Calculated properties

At the r2SCAN+rVV10 level, C₁₃H₈Br₃CuN₂O (Pc, #7) shows a C46 of 1.8 GPa.
At the r2SCAN + SOC level, kuksite (Pb₃Zn₃TeO₁₄P₂) shows a spin-splitting energy ΔE (VB) of 14 meV, a conduction-band spin splitting Δ_c of 1 meV and a spin-splitting coefficient α for conduction electrons of 0.08 eV Å.